formula  space group  system  theory  remark  effective mass of electrons [mₑ]
tetragonal carbon dioxide  P4₂/mnm, no. 136  under an applied pressure of 2 GPa  PBEsol+D3  -  1.08
trigonal RbCuGeF₆  P312, no. 149  -  r2SCAN meta-GGA  -  0.65
orthorhombic Sc₃Ga₂Al₃P₈  Cmm2, no. 35  under biaxial strain of -0.8% in the (001) plane  r2SCAN meta-GGA  -  0.37
Si20H46N2O2Zn2  P-1  -  r2SCAN+D3(BJ)  -  1.40
hexagonal Al₂LiAgO₄  P-6m2, no. 187  -  DFT (PBEsol)  -  0.53
tetragonal ordered AgAl₀.₅Ga₀.₅Se₂  I-4, no. 82  -  DFT-LDA  -  0.09
orthorhombic Mg₂CdSnO₄  Imm2, no. 44  -  HSE06 hybrid DFT  -  0.63
Ca4SnTe5  I4/mmm  at 4.5 GPa  r2SCAN meta-GGA  doubtful  0.35
monoclinic HfTi₂O₆  C2/m, no. 12  -  r2SCAN meta-GGA  -  1.22
cubic Ag₃TlHfS₄  P-43m, no. 215  -  WC  -  0.49
monoclinic Sr₂CaZr₃O₉  Pm, no. 6  -  r2SCAN meta-GGA  -  0.76
tetragonal Ca₂ZrO₄  I4/mmm, no. 139  -  OFR2  doubtful  0.54